Computed values

1. tetragonal YSc<sub>2</sub>Zr<sub>2</sub> [P4/mbm]: r2SCAN atomic volume 25.8 Å3/atom